Computed values

According to B2GP-PLYP-D3(BJ)//ωB97X-D3(BJ), the gas-phase dissociative electron attachment e⁻ + SF2 → SF + F⁻ (remark: not checked against measurements) has a 0 K thermochemical threshold energy of 0.35 eV.
At the r²SCAN-D4//ωB97X-D3(BJ) level, the electron-attachment-induced fragmentation of vapor-phase GeFI3 into GeI3⁻ and neutral F (remark: not checked against measurements) shows a 0 K thermochemical threshold energy of 1.05 eV.
According to r²SCAN-D4//ωB97X-D3(BJ), the gas-phase ion-pair formation e⁻ + SnCl2(OMe2) → SnCl(OMe2)⁺ + Cl⁻ + e⁻ (remark: not checked against measurements) has a 0 K thermochemical threshold energy of 6.68 eV.
According to B2GP-PLYP-D3(BJ)//ωB97X-D3(BJ), gas-phase dissociative attachment (e + SiF(NCO) → NCO⁻ + SiF) (remark: not checked against measurements) has a 0 K thermochemical threshold energy of 1.41 eV.
According to CCSD(T)//ωB97X-D3(BJ), the gas-phase dissociative electron attachment e⁻ + TeMe(SiH3) → TeMe + SiH3⁻ (remark: not checked against measurements) has a 0 K thermochemical threshold energy of 1.18 eV.
At the B2GP-PLYP-D3(BJ)//ωB97X-D3(BJ) level, the gas-phase ion-pair formation e⁻ + PMe2(NHtBu) → PMe2⁻ + NHtBu⁺ (rearranged) + e⁻ (remark: not checked against measurements) shows a 0 K thermochemical threshold energy of 7.60 eV.
According to ωB97M-V//ωB97X-D3(BJ), the gas-phase ion-pair formation e⁻ + ZnMe(SiH3) → Zn(SiH3)⁺ + CH3⁻ + e⁻ (remark: not checked against measurements) has a 0 K thermochemical threshold energy of 9.79 eV.
According to PBE0-D3(BJ)//ωB97X-D3(BJ), the gas-phase dissociative electron attachment e⁻ + GaMe(OtBu) → Ga(OtBu) + CH3⁻ (remark: not checked against measurements) has a 0 K thermochemical threshold energy of 1.02 eV.
According to B2GP-PLYP-D3(BJ)//ωB97X-D3(BJ), the gas-phase dissociative ionization e⁻ + CoCp(CO)(PH3) → Co(CO)(PH3)⁺ + Cp + 2 e⁻ (remark: not checked against measurements) has a 0 K thermochemical threshold energy of 10.57 eV.
At the B2GP-PLYP-D3(BJ)//ωB97X-D3(BJ) level, the gas-phase ion-pair formation e⁻ + Ti(C5Me5)(OMe) → Ti(OMe)⁺ + C5Me5⁻ + e⁻ (remark: not checked against measurements) shows a 0 K thermochemical threshold energy of 9.24 eV.
At the r²SCAN-D4//ωB97X-D3(BJ) level, the gas-phase dissociative electron attachment e⁻ + ZrEt4 → ZrEt3⁻ + C2H5 (remark: not checked against measurements) shows a 0 K thermochemical threshold energy of 2.35 eV.
At the r²SCAN-D4//ωB97X-D3(BJ) level, the gas-phase dissociative ionization e⁻ + AsH(tBu) → As(tBu) + H⁺ + 2 e⁻ (remark: not checked against measurements) shows a 0 K thermochemical threshold energy of 16.51 eV.
According to CCSD(T)//ωB97X-D3(BJ), the gas-phase dissociative electron attachment e⁻ + TaCl2(OMe) → TaCl2⁻ + OCH3 (remark: not checked against measurements; a ground state's spin is unsure) has a 0 K thermochemical threshold energy of 3.52 eV.
At the PBE0-D3(BJ)//ωB97X-D3(BJ) level, the gas-phase dissociative electron attachment e⁻ + MeC≡CMe → CH3CCCH2 + H⁻ (parent molecule: 2-butyne) (remark: not checked against measurements) shows a 0 K thermochemical threshold energy of 3.04 eV.
According to B2GP-PLYP-D3(BJ)//ωB97X-D3(BJ), the gas-phase dissociative electron attachment e⁻ + OsF4 → OsF3⁻ + F (remark: not checked against measurements; a ground state's spin is unsure) has a 0 K thermochemical threshold energy of 1.62 eV.
According to PBE0-D3(BJ)//ωB97X-D3(BJ), the ionizing collision of an electron with a free MnF molecule yielding Mn + F⁺ + 2e (remark: not checked against measurements) has a 0 K thermochemical threshold energy of 22.17 eV.
At the r²SCAN-D4//ωB97X-D3(BJ) level, the gas-phase dissociative ionization e⁻ + FeCp(CO)2 → Fe(CO)2 + Cp⁺ + 2 e⁻ (remark: not checked against measurements) shows a 0 K thermochemical threshold energy of 12.66 eV.
According to ωB97M-V//ωB97X-D3(BJ), electron-impact cracking of YI2 gas to YI⁺ + I + 2e⁻ (remark: not checked against measurements; includes a large, rough spin-orbit shift) has a 0 K thermochemical threshold energy of 9.91 eV.
At the ωB97M-V//ωB97X-D3(BJ) level, the gas-phase EI fragmentation pathway ReH3 + e⁻ → ReH2 + H⁺ + 2e⁻ (remark: not checked against measurements; a ground state's spin is unsure) shows a 0 K thermochemical threshold energy of 16.11 eV.
According to PBE0-D3(BJ)//ωB97X-D3(BJ), the gas-phase dissociative electron attachment e⁻ + WOCl4(SMe2) → WOCl4⁻ + Me2S (remark: not checked against measurements) has a 0 K thermochemical threshold energy of -2.82 eV.
At the B2GP-PLYP-D3(BJ)//ωB97X-D3(BJ) level, the electron-induced heterolytic cleavage HfCl3Br → HfCl3⁺ + Br⁻ in the gas phase (remark: not checked against measurements) shows a 0 K thermochemical threshold energy of 9.13 eV.
According to ωB97M-V//ωB97X-D3(BJ), the gas-phase dissociative ionization e⁻ + BBr3(SMe2) → BBr3 + Me2S⁺ + 2 e⁻ (remark: not checked against measurements) has a 0 K thermochemical threshold energy of 9.39 eV.
According to CCSD(T)//ωB97X-D3(BJ), the gas-phase dissociative electron attachment e⁻ + B(SiCl3)Cl2 → B(SiCl3)Cl⁻ + Cl (remark: not checked against measurements; a ground state's spin is unsure) has a 0 K thermochemical threshold energy of 3.26 eV.
At the B2GP-PLYP-D3(BJ)//ωB97X-D3(BJ) level, the gas-phase dissociative ionization e⁻ + Ir(thd)(CO)2 → Ir(thd)(CO)⁺ + CO + 2 e⁻ (thd: 2,2,6,6-tetramethyl-3,5-heptanedionato) (remark: not checked against measurements; includes a large, rough spin-orbit shift) shows a 0 K thermochemical threshold energy of 10.65 eV.
According to ωB97M-V//ωB97X-D3(BJ), the gas-phase EI fragmentation pathway MnCl3 + e⁻ → MnCl2 + Cl⁺ + 2e⁻ (remark: not checked against measurements) has a 0 K thermochemical threshold energy of 14.59 eV.
At the B2GP-PLYP-D3(BJ)//ωB97X-D3(BJ) level, the gas-phase dissociative ionization e⁻ + Si(NsBu2) → Si⁺ + NsBu2 + 2 e⁻ (remark: not checked against measurements) shows a 0 K thermochemical threshold energy of 11.81 eV.
At the r²SCAN-D4//ωB97X-D3(BJ) level, the gas-phase dissociative ionization e⁻ + SiMe(NC4H8) → Si(NC4H8) + CH3⁺ + 2 e⁻ (ligand: pyrrolidino) (remark: not checked against measurements) shows a 0 K thermochemical threshold energy of 12.99 eV.
At the PBE0-D3(BJ)//ωB97X-D3(BJ) level, the gas-phase dissociative electron attachment e⁻ + SnMeI3 → SnMeI2⁻ + I (remark: not checked against measurements) shows a 0 K thermochemical threshold energy of -0.58 eV.
At the B2GP-PLYP-D3(BJ)//ωB97X-D3(BJ) level, the gas-phase ion-pair formation e⁻ + InH2(iPr) → InH2⁻ + iPr⁺ + e⁻ (remark: not checked against measurements) shows a 0 K thermochemical threshold energy of 8.31 eV.
According to B2GP-PLYP-D3(BJ)//ωB97X-D3(BJ), the gas-phase dissociative ionization e⁻ + Ta(NtBu)(OH) → Ta(OH) + NtBu⁺ (rearranged) + 2 e⁻ (remark: not checked against measurements; spin-contaminated) has a 0 K thermochemical threshold energy of 12.42 eV.
According to PBE0-D3(BJ)//ωB97X-D3(BJ), the gas-phase dissociative electron attachment e⁻ + TiCl3(NEtMe) → TiCl3⁻ + NEtMe (remark: not checked against measurements) has a 0 K thermochemical threshold energy of 0.96 eV.
At the r²SCAN-D4//ωB97X-D3(BJ) level, the gas-phase dissociative electron attachment e⁻ + FeO → Fe + O⁻ (remark: not checked against measurements) shows a 0 K thermochemical threshold energy of 3.45 eV.